Calculated properties

| Compound | Space group | System | Theory | Remark | Result |
|---|---|---|---|---|---|
| Y2MnS4 | Cmc2_1, orthorhombic | - | GGA-PBE | - | formation energy per atom -1.64 eV atom⁻¹ |
| xenotime-type europium orthoarsenate | - | - | r²SCAN | - | density 5.85 g/cc; energy above the convex hull of competing phases 9 meV atom⁻¹; cohesive energy of the solid 5.03 eV atom⁻¹ |
| triiron tetraoxide | C2/m, monoclinic | element: Fe | PBEsol+U+V (U and V by linear response) | - | maximum local magnetic moment (PBEsol+U+V) 3.89 μB |
| barium monoferrite | Cmc2_1, orthorhombic | - | r2SCAN linear response | - | θ_CW (linear response) -1494 K |
| Pd7Ga2 | P-1, triclinic | - | GGA-PBE | - | magnetic moment 0.00 μ_B/atom |
| La3V2N7 | I4/mmm, tetragonal | - | GGA-PBE | - | density 6.59 g/cc; energy above the convex hull of competing phases 231 meV atom⁻¹; cohesive energy of the solid 6.00 eV atom⁻¹; density of states at the Fermi energy 0.53 per eV per atom |
| Cs3KFeSe3 | P31c, trigonal | - | r2SCAN+rVV10 | - | site magnetic moment (max.) 3.28 μB; volume magnetization μ_0M 0.00 T; energy gain of the FM state over the most stable alternative spin configuration -1 meV per magnetic atom |
| K3Fe5F15 | Pbam, orthorhombic | - | r2SCAN+U+rVV10 | the magnetic order is undecided | magnetic moment 0.26 μ_B/atom |